formula; system; functional; remark; result
grain-boundary diffusion of In along the (112̄1)[11̄00] symmetric tilt boundary of hcp Ru; -; DFT-PBEsol; the same calculation in r2SCAN missed its lab check; "energy difference between substitutional In and the most stable state of In there 0.00 eV; excess energy of the In_Ru–V_Ru defect complex over the most favorable In state there 1.47 eV"
diffusion of In in the plane of the coincidence interface of Cu(111) with Si-terminated 3C-SiC(111); lattices matched 13:9 by surface cells, in-plane rotation 13.9°, SiC lattice strained to fit by -1.4% and -1.4%; RPBE; "the same calculation in r2SCAN missed its lab check; an idealized interface"; "energy difference between substitutional In and the most stable state of In there 0.00 eV; excess energy of the In_Cu–V_Cu defect complex over the most favorable In state there 0.59 eV"
volume diffusion of In in fcc Ir; -; RPBE; the same calculation in r2SCAN missed its lab check; "energy difference between substitutional In and the most stable state of In there 0.00 eV; excess energy of the In_Ir–V_Ir defect complex over the most favorable In state there 1.21 eV"
In diffusion along the coincidence interface of Rh(111) with O-terminated α-quartz SiO2(0001); matched at 13:4 surface cells, rotated by 13.9°, SiO2 strained by -1.5% and -1.5%; DFT-PBEsol; "the same calculation in r2SCAN missed its lab check; an idealized interface"; "energy difference between substitutional In and the most stable state of In there 0.24 eV; excess energy of the In_Rh–V_Rh defect complex over the most favorable In state there 0.00 eV"
diffusion of In along the Cu(111)–Ru(0001) coincidence boundary; domain matching at 13:12 surface unit cells, 16.1° twist, Ru carrying strains of -2.7% and -2.7%; DFT-PBEsol; "the same calculation in r2SCAN missed its lab check; an idealized interface"; "energy difference between substitutional In and the most stable state of In there 0.00 eV; excess energy of the In_Cu–V_Cu defect complex over the most favorable In state there 0.63 eV"